AlS (R-3m) by r2SCAN+rVV10 => exfoliation energy (E_exf) 14.7 meV/Å², per-atom exfoliation energy 41 meV/atom, IE (monolayer) 6.36 eV, depth of the monolayer conduction band minimum below the vacuum level 3.94 eV
hexagonal Co12P7 (P-6) by r2SCAN meta-GGA => Co–P nearest-neighbor distance 2.13 angstrom
hexagonal CaAgP (P-62m), Ca vacancy by HSE06 hybrid DFT => (0/-) charge transition level above the VBM 0.02 eV, (0/-) charge transition level below the CBM 0.13 eV, (-/2-) charge transition level above the VBM 0.09 eV, (-/2-) charge transition level below the CBM 0.06 eV
Co-Cl boracite (Co3B7O13Cl) (R3c), (11-20) slab, terminated by half a plane of O, with B (out of B2O2), O, half a plane of Co2O2, half a plane of B, half a plane of Co2O2, O, BO2 (out of B2O2), half a plane of O and 4 O beneath, from the bulk band edges by r2SCAN+U => valence band maximum below the vacuum level 6.8 eV